crystal; space group; system; method; remark; result
Nb4VN5; P-6m2, hexagonal; O at the N position (site 2 of 3), site fraction 1/20; optB88-vdW; doubtful: it includes the strain energy of another functional's geometry; energy of substitution -1.4 eV
CsK3Ta3BiO12; R-3m, rhombohedral; -; DFT-PBEsol; -; V/N 13 Å^3/atom
Al3GaNPAs2; Cm; -; DFT-r2SCAN; -; "avg. NN distance (Ga) 2.087 angstrom; avg. NN distance (Al) 1.938 angstrom"
ordered Sr0.5Ca0.5Pt3Ga2; P6/mmm, hexagonal; -; DFT-HSE06; -; "G_VRH 74.20 GPa; VRH Young's modulus 189.6 GPa; elastic stiffness coefficient c11 236.3 GPa; elastic stiffness coefficient c12 79.38 GPa; elastic stiffness coefficient c13 90.55 GPa; elastic stiffness coefficient c33 293.9 GPa"
LaScCu4; P6/mmm, hexagonal; (10-10)-oriented surface, slab thickness = 7.3 Å; HISS; -; work function φ 3.8 eV
ordered W0.5Mo0.5STe; Pm, monoclinic; ultrathin sheet, 1-layer; rVV10; -; ionization potential 5.1 eV
Al6Ge5; R-3c, rhombohedral; Sn at the Al position, site fraction 1/24; DFT-r2SCAN; -; energy of substitution 1.1 eV
Hf8C5N3; R-3m, rhombohedral; neutral Hf vacancy defect (next to 3 C and 3 N), 32-atom cell, chemical potentials of the pure elements; PET-OMAD-S (machine-learned potential); -; ΔEf 6.3 eV
ordered Sn0.1Si0.4Ge0.5; Imm2, orthorhombic; -; HSE06@PBE; -; "calculated largest gap near EF 0.754 eV; calculated ε(lowest unoccupied) − ε(highest occupied) 0.754 eV"
La2NiGeO6; C2/m, monoclinic; In at the Ge position, site fraction 1/4; DFT-r2SCAN; not the ground state; "net spin magnetic moment per cell 7 μ_B; maximum site-projected spin moment 1.625 μ_B"
EuIn4; -; (110) surface slab, thickness ≈ 9 Å, Tl substituted for the outermost In; DFT-HSE06; -; net magnetic moment μ 1.4 μB/atom
Be7FeCu8; I4/mmm; close pair; PBEsol+SOC; -; "DOS near EF (about ±0.4 eV) 0.338 states/eV per atom; net spin magnetic moment per cell 4.473 μ_B; maximum site-projected spin moment 2.249 μ_B; largest absolute orbital contribution to an atom's magnetic moment 0.068 μ_B"
ordered Hf0.8Zr0.2Co; P4/mmm, tetragonal; (1 0 1)-oriented surface, slab thickness = 9.2 Å; DFT-HSE06; -; calculated energy band gap 0.0 eV
NbPtS2Se2; Pm; sheet, 5 layers; rVV10; -; DOS near EF (about ±0.2 eV) 0.561 states/eV per atom
Mg2Au3Ag4; C2/m, monoclinic; neutral antisite Au on the Mg sublattice, cell size N_atoms = 36; r2SCAN+SOC; -; DOS near EF (about ±0.4 eV) 0.266 states/eV per atom
Ca2MgPt2; -; (100) film, about 9 Å thick; DFT-HSE06; -; calculated energy band gap 0.0 eV